| compound | case | theory | remark | result |
|---|---|---|---|---|
| CO adsorbed on Ge(110), with one H on each top Ge atom | coverage 0.74 per nm², intact | HSE06-D3//r2SCAN+rVV10 | not checked against measurements | E_ads (negative for stable adsorption) -0.13 eV |
| bare rutile TiO2(110) | ordered monolayer of the thiol C12H23F3S (R-SH → RS* + H*, R = 12,12,12-trifluorododecyl, H* on a surface anion), 2.61 molecules per nm², 1 per cell | optB88-vdW on rev-vdW-DF2 geometries | this kind of calculation missed its lab check; sensitive to the slab's thickness; such changes were mostly too negative | WF shift vs. uncoated substrate (flat-band vacuum-level step) -0.34 eV |
| bare Ir(111) | band of the antisymmetric deformation of CH3 bonded to Ir (mixed with the antisymmetric deformation of CH3 bonded to Ga; 2 modes per cell) at the reacting site after the step GaMe3 → GaMe2* + Me*, 1.0 nm² cell | rev-vdW-DF2 | such values missed their lab check in r2SCAN+rVV10; the product may have lower forms | intensity-weighted band centre (harmonic) 1390 cm-1 |
| amorphous In-Zn-O with In:Zn = 5:1 | In atom (bonded to 6 O at 2.12 to 2.43 Å), non-defective cell, melt-quench realization 4 | r2SCAN with semicore states | such values missed their lab check, which had only other elements; a learned potential made the glass | ¹¹⁵In nuclear quadrupole coupling constant (C_Q) -262 MHz |